Calculated properties

ZrCp(NMe2)3 adsorbed on Si(111), with one CH3 on each top Si atom (adsorbed without dissociation, 0.87/nm²) was studied in rev-vdW-DF2//r2SCAN+rVV10 (remark: not checked against measurements), where its adsorption energy (negative if bound) equals -0.53 eV. the SiH3Br adsorbate on the Si termination of TiSi(210) (axis convention b < c < a) was studied in optB88-vdW//rev-vdW-DF2 (remark: the same calculation in rev-vdW-DF2 missed its lab check), where its adsorption energy (negative if bound) equals -1.50 eV and its formation energy (against SiH4(g), HBr(g) and H2(g)) equals -2.26 eV. Within optB88-vdW//rev-vdW-DF2, H2 adsorbed on Al-terminated theta-CuAl2(001) (remark: the same calculation in rev-vdW-DF2 missed its lab check) is found to have an adsorption energy (negative if bound) of -0.06 eV. TiI4 on Si-terminated C54-TiSi2(111) was studied in RPBE//rev-vdW-DF2 (remark: the same calculation in rev-vdW-DF2 missed its lab check; some starts fell apart, so it may be short-lived), where its adsorption energy (negative if bound) equals 0.15 eV and its formation energy (against Ti(s), HI(g) and H2(g)) equals -4.22 eV. BH3* on Mo(321) was studied in optB88-vdW//rev-vdW-DF2 (remark: the same calculation in rev-vdW-DF2 missed its lab check), where its adsorption energy (negative if bound) equals -2.64 eV. surface-bound HCHO on aluminum-terminated Al3Ta(110) was studied in optB88-vdW//rev-vdW-DF2 (remark: the same calculation in rev-vdW-DF2 missed its lab check), where its adsorption energy (negative if bound) equals -1.66 eV and its formation energy (against CH4(g), H2O(g) and H2(g)) equals 0.60 eV. Within ωB97M-V//r2SCAN+rVV10, the Si2H6/α-Al2O3(0001) adsorption system, fluorinated surface with 15.3 bridging fluorine atoms/nm² (adsorbed without dissociation, 0.73/nm²) (remark: not checked against measurements) is found to have an adsorption energy (negative if bound) of -0.25 eV. Within r2SCAN+rVV10, CO2 adsorbed on hydroxylated monoclinic ZrO2(-111), with 4.5 bridging OH per nm² (coverage 0.75 per nm², intact) (remark: not checked against measurements; a bond of the surface opens) is found to have an adsorption energy (negative if bound) of -1.16 eV. Within ωB97M-V//r2SCAN+rVV10, pyridine adsorbed on bare monoclinic HfO2(-111) (adsorbed without dissociation, 0.76/nm²) is found to have an adsorption energy (negative if bound) of -1.55 eV. Within r2SCAN+rVV10, F* on AlN(10-10) (1 NH2 per top-layer Al, 1 H per top-layer N) (coverage of 1.08 nm⁻²) (remark: not checked against measurements) is found to have an adsorption energy (negative if bound) of -2.66 eV and an adsorption energy (against half a free F2 molecule) of -1.80 eV. CH3NH2 adsorbed on W(110) was studied in optB88-vdW//rev-vdW-DF2 (remark: the same calculation in rev-vdW-DF2 missed its lab check), where its adsorption energy (negative if bound) equals -1.40 eV and its formation energy (against CH4(g), NH3(g) and H2(g)) equals -0.37 eV. Within RPBE-D3//r2SCAN+rVV10, adsorbed N2H4 on clean Cu2O(111) (adsorbed without dissociation, 0.81/nm²) is found to have an adsorption energy (negative if bound) of -1.80 eV.